crystal	system	method	Bader charge on C in the ground state [e]	net Bader charge of the core-ionized carbon atom, core-hole charge included [e]	gain in QTAIM electron population of the adsorbate due to the core hole (exaggerates the charge transfer)	initial-state ΔBE(C 1s) range across like atoms (max − min) [eV]
OH-terminated α-cristobalite SiO2(101) bearing 4.9 single Si–OH groups per square nanometer	C atom (in a molecule with no bond to the surface; bonded to 3 H and C; one of 3 alike) of intact adsorbed NEt3, surface concentration Γ = 0.61 nm⁻²	r²SCAN on r²SCAN+rVV10 geometries	0.00	-1.09	0.05	0.39